Mn-decorated Σ9 (221)[1-10] symmetric tilt grain boundary in fcc Cu, GB solute coverage = 1.3 atoms nm⁻² | DFT (r2SCAN) (remark: this method missed its lab check) | segregation energy from its most stable site in bulk Cu (negative if bound) (most stable site) -0.11 eV